DFT results

1. W segregated at the Σ5 (210)[001] symmetric tilt grain boundary in fcc Rh, one solute atom per 0.81 nm²: PBEsol (remark: the same calculation in r2SCAN missed its lab check) E_seg,min (from a bulk Rh substitutional site, negative if bound) -0.08 eV